{"formula": "orthorhombic CaMgSe₂", "sg": "Amm2", "xc": "MS1", "effective mass of electrons [m₀]": 0.28}
{"formula": "MgZn4S3Te2", "sg": "Cm", "case": "neutral Te vacancy (next to 1 Mg and 3 Zn), 30-atom cell, from the pure elements", "xc": "GGA-PBEsol", "formation energy E_f [eV]": 2.40}
{"formula": "tetragonal Pd₂AgGa(110)", "sg": "P4/mmm", "case": "6.2 Å film", "xc": "HSE", "electron work function [eV]": 4.47}
{"formula": "rhombohedral SrZnO₂", "sg": "R-3m", "xc": "GGA-PBEsol", "reciprocal of the direction-averaged inverse hole effective mass [m₀]": 1.326, "GH [GPa]": 11.28, "Hill-averaged Young's modulus [GPa]": 32.06, "stiffness matrix element C11 [GPa]": 85.94, "stiffness matrix element C12 [GPa]": 37.53}